formula	symmetry	functional	resistivity times mean free path along worst axis [×10⁻¹⁶ Ω m²]
PrIr₃B₂	P6/mmm	r²SCAN	22.3